Calculated properties

Mn2HgS3 (Imm2), (100) surface, 4.1 Å film by DFT-PBE => largest spin moment on one atom 4.193 μB
Zn2SeTe (P3m1) by HSE06@PBE => calculated smallest direct gap 1.213 eV [measured: ZnSe0.5Te0.5 (alloy, F-43m): band gap 2.3 eV]
WSTe (P-3m1), sheet, 2-layer by DFT-PBE => calculated smallest direct gap 1.673 eV
Sc2Te3 (R-3m) by PBE+D3(BJ) => lattice constant a 4.062 Å, lattice constant c 29.85 Å
Ga4AlP3Sb2 (Cm) by DFT-PBE (remark: doubtful) => mean electron effective mass 0.06 electron masses
W2Mo2S7Se (Pm) by PBE+D3(BJ) => volume 17.6 Å³ per atom
LaGeSn (I-4m2), (100) surface, 8.7 Å film by DFT (LDA) => density of states within about 0.2 eV of the Fermi level 0.373 states/eV per atom
SrWO4 (I41/amd) by DFT-PBE => lattice constant a 7.771 Å, lattice constant c 6.926 Å